Calculated properties

Compound  Space group  System  Method  Remark  Result  observed
Hf2ZrVN4 (11-20) surface  No. 160  film 4.7 angstroms in thickness  r²SCAN  -  work function 3.25 eV  -
Pb5SnS5Se  No. 156  Te_{Se}, 1 in every 4 substituted  HSE06  -  substitution energy 0.43 eV  -
MgSc4Al5 (110) surface  No. 123  film 8.9 angstroms in thickness  HSE12s  doubtful: it includes the strain energy of another functional's geometry  surface energy γ 1.15 J m-2  -
Sc2AsSb  No. 123  -  PET-OMat-S (machine-learned potential)  -  ΔH_f -1.09 eV per atom  -
Mo2S3Te  No. 164  -  HSE06+D3(BJ)  -  calculated maximum gap around the Fermi energy 0.731 eV; calculated gap between the highest occupied and lowest unoccupied levels 0.731 eV  -
ScMnFeCoC  No. 47  -  GGA-PBEsol  -  density ρ 6.830 g/cc; average nearest-neighbor distance 2.060 Å; mean Co–neighbor distance (2 nearest neighbors) 1.905 Å; mean Fe–neighbor distance (2 nearest neighbors) 1.902 Å  -
Cd4SeS3  No. 38  -  PET-OMAD-S (machine-learned potential)  -  ΔH_f -0.61 eV per atom  -
NbIr (101) surface  No. 123  film 11.4 angstroms in thickness  HSE06  -  calculated band gap 0.00 eV  bulk NbIr (phase not stated): band gap = 0 eV (a metal, no gap)